wurtzite ZnO, clean (10-10) surface, ordered monolayer of the thiol C6H5F9S (R-SH → RS* + H*, R = 1H,1H,2H,2H-perfluorohexyl, H* on a surface anion), molecules packed at 1.99 per nm², 1 to a cell by optB88-vdW on rev-vdW-DF2 geometries (remark: not checked against measurements) -> SAM formation energy per molecule vs the unfunctionalized surface and gas-phase precursor (negative if exothermic) -2.84 eV
pristine RuO$_{2}$(110), ordered monolayer of the phosphonic acid C6H7O3P (R-PO(OH)2 → RPO3H* + H*, R = phenyl, H* on a surface anion), molecules packed at 2.55 per nm², 1 to a cell by rev-vdW-DF2 (remark: not checked against measurements; r2SCAN+rVV10's magnetism here may be an artefact; without spin, though the layer may be magnetic) -> SAM formation energy per molecule vs the unfunctionalized surface and gas-phase precursor (negative if exothermic) -3.79 eV, areal reaction energy ΔE/A (uncoated surface and gas as reference, ΔE < 0 favorable) -9.7 eV/nm²
unpassivated (110) face of rutile-structured SnO$_{2}$, ordered monolayer of the phosphonic acid C11H23O3P (R-PO(OH)2 → RPO3H* + H*, R = undec-10-enyl, H* on a surface anion), molecules packed at 2.33 per nm², 1 to a cell by rev-vdW-DF2 (remark: not checked against measurements; sensitive to the slab's thickness; protons moved, so the layer isn't quite the equation's product) -> SAM formation energy per molecule vs the unfunctionalized surface and gas-phase precursor (negative if exothermic) -4.42 eV, areal reaction energy ΔE/A (uncoated surface and gas as reference, ΔE < 0 favorable) -10.3 eV/nm²
Ti(0001) (clean surface), ordered monolayer of the thiol C10H5F17S (R-SH → RS* + ½ H2, R = 1H,1H,2H,2H-perfluorodecyl), molecules packed at 2.25 per nm², 1 to a cell by BEEF-vdW on rev-vdW-DF2 geometries (remark: not checked against measurements; r2SCAN+rVV10's magnetism here may be an artefact; without spin, though the layer may be magnetic) -> SAM formation energy per molecule vs the unfunctionalized surface and gas-phase precursor (negative if exothermic) -3.48 eV
bare Co(0001), ordered monolayer of the phosphonic acid C12H24F3O3P (R-PO(OH)2 → RPO3H* + ½ H2, R = 12,12,12-trifluorododecyl), 3.81 molecules per nm², 1 per cell by r²SCAN+rVV10 on rev-vdW-DF2 geometries (remark: not checked against measurements) -> SAM formation energy per molecule vs the unfunctionalized surface and gas-phase precursor (negative if exothermic) -2.85 eV, bare-substrate work function 5.12 eV
Ir(111) (clean surface), ordered monolayer of the phosphonic acid C7H9O3P (R-PO(OH)2 → RPO3H* + ½ H2, R = benzyl), molecules packed at 5.24 per nm², 2 to a cell by optB88-vdW on rev-vdW-DF2 geometries (remark: not checked against measurements; a thicker slab probably binds a little more strongly) -> SAM formation energy per molecule vs the unfunctionalized surface and gas-phase precursor (negative if exothermic) -1.57 eV
bare CoSi2(111), ending in a Si-Co-Si trilayer, ordered monolayer of the carboxylic acid C13H26O2 (R-COOH → RCOO* + ½ H2, R = dodecyl), molecules packed at 5.47 per nm², 2 to a cell by r²SCAN+rVV10 on rev-vdW-DF2 geometries (remark: not checked against measurements; includes a rearrangement of the surface) -> SAM formation energy per molecule vs the unfunctionalized surface and gas-phase precursor (negative if exothermic) -1.63 eV
Nb(110) (clean surface), ordered monolayer of the carboxylic acid C7H6O2 (R-COOH → RCOO* + ½ H2, R = phenyl), molecules packed at 5.21 per nm², 2 to a cell by rev-vdW-DF2 (remark: not checked against measurements; a carboxylate has bent over, and binds through its carbon too) -> SAM formation energy per molecule vs the unfunctionalized surface and gas-phase precursor (negative if exothermic) -3.01 eV, areal reaction energy ΔE/A (uncoated surface and gas as reference, ΔE < 0 favorable) -15.7 eV/nm²
4H-SiC(0001), with one OH on each top Si atom, ordered monolayer of the silanetriol C12H25F3O3Si (O-H* + R-Si(OH)3 → O-Si(OH)2R* + H2O, R = 12,12,12-trifluorododecyl), 4.88 molecules per nm², 2 per cell by r²SCAN+rVV10 on rev-vdW-DF2 geometries (remark: not checked against measurements; on the hexagonally stacked one of this polytype's two terraces; the silanes aren't cross-linked) -> SAM formation energy per molecule vs the unfunctionalized surface and gas-phase precursor (negative if exothermic) -0.71 eV
Pt(111) (clean surface), ordered monolayer of the alkyne C8H6 (R-C≡CH → RCC* + ½ H2, R = phenyl), molecules packed at 4.28 per nm², 2 to a cell by optB88-vdW on rev-vdW-DF2 geometries (remark: not checked against measurements) -> SAM formation energy per molecule vs the unfunctionalized surface and gas-phase precursor (negative if exothermic) -1.55 eV
bare rutile TiO2(110), ordered monolayer of the carboxylic acid C19H38O2 (R-COOH → RCOO* + H*, R = octadecyl, H* on a surface anion), 3.49 molecules per nm², 2 per cell by BEEF-vdW on rev-vdW-DF2 geometries (remark: not checked against measurements; sensitive to the slab's thickness) -> SAM formation energy per molecule vs the unfunctionalized surface and gas-phase precursor (negative if exothermic) -2.35 eV
diamond(111) fully terminated by H, one H per top-layer C atom, ordered monolayer of the alkene C20H40 (C-H* + R-CH=CH2 → C-CH2CH2R*, R = octadecyl), molecules packed at 5.21 per nm², 2 to a cell by optB88-vdW on rev-vdW-DF2 geometries (remark: not checked against measurements) -> SAM formation energy per molecule vs the unfunctionalized surface and gas-phase precursor (negative if exothermic) -2.45 eV
adsorbate-free θ-phase TaN(0001) with Ta as the top layer, ordered monolayer of the amine C4H11N (R-NH2 → RNH2*, R = butyl), molecules packed at 4.48 per nm², 1 to a cell by rev-vdW-DF2 (remark: not checked against measurements; the uncoated surface has a lower, rebuilt form) -> SAM formation energy per molecule vs the unfunctionalized surface and gas-phase precursor (negative if exothermic) -1.39 eV, areal reaction energy ΔE/A (uncoated surface and gas as reference, ΔE < 0 favorable) -6.2 eV/nm²
Au(111) (clean surface), ordered monolayer of the alkyne C6H10 (R-C≡CH → RCC* + ½ H2, R = butyl), molecules packed at 4.58 per nm², 1 to a cell by optB88-vdW on rev-vdW-DF2 geometries (remark: not checked against measurements; without the herringbone reconstruction) -> SAM formation energy per molecule vs the unfunctionalized surface and gas-phase precursor (negative if exothermic) -0.14 eV
Rh(111) (clean surface), ordered monolayer of the alkyne C8H6 (R-C≡CH → RCC* + ½ H2, R = phenyl), molecules packed at 4.02 per nm², 2 to a cell by BEEF-vdW on rev-vdW-DF2 geometries (remark: not checked against measurements) -> SAM formation energy per molecule vs the unfunctionalized surface and gas-phase precursor (negative if exothermic) -1.81 eV, bare-substrate work function 5.36 eV
bare tetragonal SrTiO3(001), TiO2-ended, ordered monolayer of the amine C6H7N (R-NH2 → RNH2*, R = phenyl), 2.2 molecules per nm², 2 per cell by r²SCAN+rVV10 on rev-vdW-DF2 geometries (remark: not checked against measurements) -> SAM formation energy per molecule vs the unfunctionalized surface and gas-phase precursor (negative if exothermic) -1.49 eV
pristine MgO(100), ordered monolayer of the amine C6H7N (R-NH2 → RNH2*, R = phenyl), molecules packed at 3.25 per nm², 2 to a cell by BEEF-vdW on rev-vdW-DF2 geometries (remark: not checked against measurements) -> SAM formation energy per molecule vs the unfunctionalized surface and gas-phase precursor (negative if exothermic) -0.73 eV
Ni(111) (clean surface), ordered monolayer of the carboxylic acid C13H23F3O2 (R-COOH → RCOO* + ½ H2, R = 12,12,12-trifluorododecyl), molecules packed at 4.81 per nm², 1 to a cell by BEEF-vdW on rev-vdW-DF2 geometries (remark: not checked against measurements) -> SAM formation energy per molecule vs the unfunctionalized surface and gas-phase precursor (negative if exothermic) -1.32 eV, bare-substrate work function 5.28 eV
pristine AlN(10-10), ordered monolayer of the sulfonic acid C18H38O3S (R-SO3H → RSO3* + H*, R = octadecyl, H* on a surface anion), molecules packed at 2.59 per nm², 2 to a cell by rev-vdW-DF2 (remark: not checked against measurements) -> SAM formation energy per molecule vs the unfunctionalized surface and gas-phase precursor (negative if exothermic) -6.27 eV, areal reaction energy ΔE/A (uncoated surface and gas as reference, ΔE < 0 favorable) -16.3 eV/nm²
bare (001) surface of the monoclinic polymorph of ZrO$_{2}$, ordered monolayer of the carboxylic acid C7H6O2 (R-COOH → RCOO* + H*, R = phenyl, H* on a surface anion), molecules packed at 2.48 per nm², 2 to a cell by BEEF-vdW on rev-vdW-DF2 geometries (remark: not checked against measurements; the surface may rebuild to a lower form; includes a rearrangement of the surface) -> SAM formation energy per molecule vs the unfunctionalized surface and gas-phase precursor (negative if exothermic) -2.12 eV
Cu(110) (clean surface), ordered monolayer of the carboxylic acid C13H26O2 (R-COOH → RCOO* + ½ H2, R = dodecyl), molecules packed at 5.58 per nm², 1 to a cell by r²SCAN+rVV10 on rev-vdW-DF2 geometries (remark: not checked against measurements; a thicker slab binds a little more weakly) -> SAM formation energy per molecule vs the unfunctionalized surface and gas-phase precursor (negative if exothermic) -2.34 eV
bare monoclinic HfO2(001), ordered monolayer of the carboxylic acid C13H23F3O2 (R-COOH → RCOO* + H*, R = 12,12,12-trifluorododecyl, H* on a surface anion), 2.53 molecules per nm², 2 per cell by BEEF-vdW on rev-vdW-DF2 geometries (remark: not checked against measurements; the surface may rebuild to a lower form; includes a rearrangement of the surface) -> SAM formation energy per molecule vs the unfunctionalized surface and gas-phase precursor (negative if exothermic) -2.87 eV
bare GaN(10-10), ordered monolayer of the amine C8H19N (R-NH2 → RNH2*, R = octyl), 4.06 molecules per nm², 2 per cell by rev-vdW-DF2 (remark: not checked against measurements; protons moved, so the layer isn't quite the equation's product) -> SAM formation energy per molecule vs the unfunctionalized surface and gas-phase precursor (negative if exothermic) -2.48 eV, areal reaction energy ΔE/A (uncoated surface and gas as reference, ΔE < 0 favorable) -10.1 eV/nm²
hydroxyl-terminated α-Al$_{2}$O$_{3}$(0001) (bridging OH, 15.3 nm⁻²), ordered monolayer of the aminosilane C16H34F3NSi (O-H* + R-SiMe2(NMe2) → O-SiMe2R* + HNMe2, R = 12,12,12-trifluorododecyl), molecules packed at 2.04 per nm², 2 to a cell by rev-vdW-DF2 (remark: not checked against measurements) -> SAM formation energy per molecule vs the unfunctionalized surface and gas-phase precursor (negative if exothermic) -1.12 eV, areal reaction energy ΔE/A (uncoated surface and gas as reference, ΔE < 0 favorable) -2.3 eV/nm²
pristine NiAl(110), ordered monolayer of the amine C10H6F17N (R-NH2 → RNH2*, R = 1H,1H,2H,2H-perfluorodecyl), molecules packed at 2.89 per nm², 1 to a cell by r²SCAN+rVV10 on rev-vdW-DF2 geometries (remark: not checked against measurements) -> SAM formation energy per molecule vs the unfunctionalized surface and gas-phase precursor (negative if exothermic) -1.87 eV, bare-substrate work function 4.88 eV
β-Mo$_{2}$N, clean (001) surface, ordered monolayer of the phosphonic acid C18H39O3P (R-PO(OH)2 → RPO3H* + ½ H2, R = octadecyl), molecules packed at 3.69 per nm², 2 to a cell by optB88-vdW on rev-vdW-DF2 geometries (remark: not checked against measurements; r2SCAN+rVV10's magnetism here may be an artefact; the uncoated surface has a lower, rebuilt form; protons moved, so the layer isn't quite the equation's product) -> SAM formation energy per molecule vs the unfunctionalized surface and gas-phase precursor (negative if exothermic) -5.31 eV
Si(111), with one OH on each top Si atom, ordered monolayer of the silanetriol C4H12O3Si (O-H* + R-Si(OH)3 → O-Si(OH)2R* + H2O, R = butyl), molecules packed at 3.91 per nm², 2 to a cell by r²SCAN+rVV10 on rev-vdW-DF2 geometries (remark: not checked against measurements; the silanes aren't cross-linked) -> SAM formation energy per molecule vs the unfunctionalized surface and gas-phase precursor (negative if exothermic) -1.16 eV
bare ZrN(100), ordered monolayer of the thiol C8H18S (R-SH → RS* + ½ H2, R = octyl), 3.82 molecules per nm², 2 per cell by r²SCAN+rVV10 on rev-vdW-DF2 geometries (remark: not checked against measurements) -> SAM formation energy per molecule vs the unfunctionalized surface and gas-phase precursor (negative if exothermic) -2.73 eV, bare-substrate work function 2.29 eV
pristine RuAl(110), ordered monolayer of the carboxylic acid C8H8O2 (R-COOH → RCOO* + ½ H2, R = benzyl), molecules packed at 3.19 per nm², 2 to a cell by rev-vdW-DF2 (remark: not checked against measurements; r2SCAN+rVV10's magnetism here may be an artefact; a ring has leant over, and binds through its carbons) -> SAM formation energy per molecule vs the unfunctionalized surface and gas-phase precursor (negative if exothermic) -2.05 eV, areal reaction energy ΔE/A (uncoated surface and gas as reference, ΔE < 0 favorable) -6.5 eV/nm²
clean hexagonal La$_{2}$O$_{3}$(0001) slab, ordered monolayer of the phosphonic acid C12H27O3P (R-PO(OH)2 → RPO3H* + H*, R = dodecyl, H* on a surface anion), molecules packed at 2.99 per nm², 2 to a cell by optB88-vdW on rev-vdW-DF2 geometries (remark: not checked against measurements; protons moved, so the layer isn't quite the equation's product; includes a rearrangement of the surface) -> SAM formation energy per molecule vs the unfunctionalized surface and gas-phase precursor (negative if exothermic) -4.99 eV
Al(111) (clean surface), ordered monolayer of the thiol C12H23F3S (R-SH → RS* + ½ H2, R = 12,12,12-trifluorododecyl), molecules packed at 3.63 per nm², 1 to a cell by rev-vdW-DF2 (remark: not checked against measurements; a thicker slab binds a little more weakly) -> SAM formation energy per molecule vs the unfunctionalized surface and gas-phase precursor (negative if exothermic) -2.26 eV, areal reaction energy ΔE/A (uncoated surface and gas as reference, ΔE < 0 favorable) -8.2 eV/nm²
Mo(110) (clean surface), ordered monolayer of the phosphonic acid C7H9O3P (R-PO(OH)2 → RPO3H* + ½ H2, R = benzyl), molecules packed at 3.58 per nm², 1 to a cell by r²SCAN+rVV10 on rev-vdW-DF2 geometries (remark: not checked against measurements) -> SAM formation energy per molecule vs the unfunctionalized surface and gas-phase precursor (negative if exothermic) -3.32 eV, bare-substrate work function 4.76 eV